DFT results

Task: estimate the PBEsol result for the 4H-germanium(0001) surface (13.2 Å film with H-terminated surfaces).
Answer: conduction band minimum below the vacuum level 4.12 eV

Task: estimate the PBE result for the Sr2HfSnO6(100) surface [I4/m, No. 87] (8.5 Å thick film).
Answer: conduction band minimum below the vacuum level 3.64 eV

Task: estimate the PBE result for the Hg3SeTe2(11-20) surface [P3m1, No. 156] (4.5 Å thick film).
Answer: conduction band minimum below the vacuum level 3.53 eV

Q: What does HSE06@PBE give for a two-dimensional crystal of gallium selenide (GaSe)?
A: The conduction band minimum below the vacuum level is 3.26 eV.

Task: estimate the PBE0@PBE result for a two-dimensional crystal of r-boron nitride [R3m, No. 160] (4 ML) (remark: doubtful).
Answer: conduction band minimum below the vacuum level 0.56 eV
In the lab, BN (cubic, F-43m) shows an electron affinity of -0.3 eV.

Q: What does HSE06@PBE give for the BeZnO2(110) surface [I-42d, No. 122] (6.0 Å thick film)?
A: The conduction band minimum below the vacuum level is 3.21 eV.

Task: estimate the optB88-vdW result for the (110) surface of α-SnS [Pnma] (7.6 Å film).
Answer: conduction band minimum below the vacuum level 4.05 eV
In experiments on SnS (Pnma), the electron affinity is 3.65 eV (single crystal, 300 K, XPS and IPES).

Q: What does PBEsol give for the ordered Mg0.75Zn0.25O(110) surface [P4/mmm, No. 123] (4.2 Å thick film)?
A: The conduction band minimum below the vacuum level is 2.56 eV.

Q: What does HSE06@PBE give for the ordered Cd0.5Zn0.5Se0.5Te0.5(11-20) surface [P3m1, No. 156] (8.7 Å thick film)?
A: The conduction band minimum below the vacuum level is 3.78 eV.

Task: estimate the r2SCAN+D3(BJ) result for a (100)-oriented slab of GaAlO3 (film thickness ~12 Å, plane indexed on the ordered lattice).
Answer: conduction band minimum below the vacuum level 3.28 eV

Q: What does LDA give for the ferroelectric lithium tantalate(11-20) surface [R3c, No. 161] (7.6 Å thick film)?
A: The conduction band minimum below the vacuum level is 4.20 eV.

Q: What does PBEsol give for the ordered Ga0.5Al0.5P0.5Sb0.5(11-20) surface [R3m, No. 160] (8.3 Å thick film)?
A: The conduction band minimum below the vacuum level is 4.17 eV.

Q: What does optB88-vdW give for the ordered GeS0.2Se0.4Te0.4(010) surface [Cm, No. 8] (8.0 Å thick film)?
A: The conduction band minimum below the vacuum level is 4.28 eV.

Task: estimate the PW91 result for a sheet of PbBi2Te4.
Answer: conduction band minimum below the vacuum level 4.45 eV

Task: estimate the HSE06@PBE result for the ordered Mg0.4Cd0.4Hg0.2Te0.2Se0.8(100) surface [C2, No. 5] (4.8 Å thick film).
Answer: conduction band minimum below the vacuum level 4.12 eV

Task: estimate the HSEsol result for the monoclinic copper germanium sulfide(010) surface (5.6 Å thick film).
Answer: conduction band minimum below the vacuum level 5.24 eV